- Au$_{2}$Zn$_{3}$ [P$\bar{3}$m1]: DFT (r2SCAN) volume-normalised absorption cross-section of a small spherical particle in water over 400–700 nm 18 μm²/μm³, volume-normalised absorption cross-section of a small spherical particle in water over 700–1350 nm 4.3 μm²/μm³
- TiPt7Ge2 [I4/mmm]: DFT (r2SCAN) volume-normalised absorption cross-section of a small spherical particle in water over 400–700 nm 10 μm²/μm³, volume-normalised absorption cross-section of a small spherical particle in water over 700–1350 nm 3.2 μm²/μm³
- Cr$_{2}$CoRh [Pmmm]: DFT (r2SCAN) volume-normalised absorption cross-section of a small spherical particle in water over 400–700 nm 10 μm²/μm³, volume-normalised absorption cross-section of a small spherical particle in water over 700–1350 nm 4.5 μm²/μm³
- La$_{4}$ScAg$_{5}$ [P4/mmm]: DFT (r2SCAN) volume-normalised absorption cross-section of a small spherical particle in water over 400–700 nm 26 μm²/μm³, volume-normalised absorption cross-section of a small spherical particle in water over 700–1350 nm 7.2 μm²/μm³
- Au$_{4}$InGaBi$_{2}$ [P2/m]: DFT (r2SCAN) volume-normalised absorption cross-section of a small spherical particle in water over 400–700 nm 10 μm²/μm³, volume-normalised absorption cross-section of a small spherical particle in water over 700–1350 nm 1.6 μm²/μm³
- Sr3Ru2Sn7 [Cmmm]: DFT (r2SCAN) volume-normalised absorption cross-section of a small spherical particle in water over 400–700 nm 18 μm²/μm³, volume-normalised absorption cross-section of a small spherical particle in water over 700–1350 nm 7.2 μm²/μm³
- SrScZn$_{4}$ [P6/mmm]: DFT (r2SCAN) volume-normalised absorption cross-section of a small spherical particle in water over 400–700 nm 21 μm²/μm³, volume-normalised absorption cross-section of a small spherical particle in water over 700–1350 nm 4.7 μm²/μm³
- Zr$_{6}$CoRh [I4/mmm]: DFT (r2SCAN) volume-normalised absorption cross-section of a small spherical particle in water over 400–700 nm 14 μm²/μm³, volume-normalised absorption cross-section of a small spherical particle in water over 700–1350 nm 4.2 μm²/μm³
- CoNiCuSi [F$\bar{4}$3m]: DFT (r2SCAN) volume-normalised absorption cross-section of a small spherical particle in water over 400–700 nm 23 μm²/μm³, volume-normalised absorption cross-section of a small spherical particle in water over 700–1350 nm 5.0 μm²/μm³
- TiTe$_{3}$ (titanium tritelluride) [Cmcm]: r2SCAN+rVV10 volume-normalised absorption cross-section of a small spherical particle in water over 400–700 nm 10 μm²/μm³, volume-normalised absorption cross-section of a small spherical particle in water over 700–1350 nm 4.7 μm²/μm³
- BaHfZnAs3 [P21/m]: r2SCAN+rVV10 volume-normalised absorption cross-section of a small spherical particle in water over 400–700 nm 15 μm²/μm³, volume-normalised absorption cross-section of a small spherical particle in water over 700–1350 nm 7.0 μm²/μm³
- HfZrCN [R3m]: DFT (r2SCAN) volume-normalised absorption cross-section of a small spherical particle in water over 400–700 nm 27 μm²/μm³, volume-normalised absorption cross-section of a small spherical particle in water over 700–1350 nm 10 μm²/μm³
- SrZnGe$_{3}$ [I4mm]: DFT (r2SCAN) volume-normalised absorption cross-section of a small spherical particle in water over 400–700 nm 12 μm²/μm³, volume-normalised absorption cross-section of a small spherical particle in water over 700–1350 nm 3.4 μm²/μm³
- Bi$_{3}$Se$_{4}$ [Cmmm]: r2SCAN+rVV10 volume-normalised absorption cross-section of a small spherical particle in water over 400–700 nm 9.7 μm²/μm³, volume-normalised absorption cross-section of a small spherical particle in water over 700–1350 nm 8.2 μm²/μm³
- Ag8ZnGa6 [R-3]: DFT (r2SCAN) volume-normalised absorption cross-section of a small spherical particle in water over 400–700 nm 12 μm²/μm³, volume-normalised absorption cross-section of a small spherical particle in water over 700–1350 nm 2.9 μm²/μm³
- CaZnAl$_{2}$ [Cmcm]: DFT (r2SCAN) volume-normalised absorption cross-section of a small spherical particle in water over 400–700 nm 11 μm²/μm³, volume-normalised absorption cross-section of a small spherical particle in water over 700–1350 nm 4.6 μm²/μm³